Computed values

compound & symmetry & theory & result \\
\hline
WO5As & C2/c & r²SCAN+U & energy above hull 88 meV/atom; density 6.13 g/cm³ \\
In4PdEu & Cmcm & DFT (r2SCAN) & elastic constant (C44) 26.6 GPa; elastic constant (C55) 45.4 GPa; elastic constant (C66) 27.7 GPa \\
La5Co2B6 & R-3m & DFT (r2SCAN) & energy of formation -0.40 eV/atom \\
scheelite-type TcAgO4 & - & DFT (r2SCAN) & mean Bader basin volume (Ag) 17.2 Å³; mean Bader basin volume (Tc) 9.9 Å³; mean Bader basin volume (O) 13.5 Å³ \\
ZrMnPt6 & P4/mmm & DFT (r2SCAN) & quadrupole coupling size (Mn) 3.72 MHz; highest NQR line (Mn) 1.12 MHz \\
InZn2Zr3 & P4/mmm & DFT (r2SCAN) & colour CIELAB (L*) 76; colour CIELAB (a*) 1; colour CIELAB (b*) 0.00; colour CIELAB (C*) 1 \\
V4Cr3 & Cm & DFT (r2SCAN) & states at the Fermi level 1.06 per eV per atom \\
BaCu2V2O8 & P-1 & r²SCAN+U & energy above hull 16 meV/atom; density 4.87 g/cm³ \\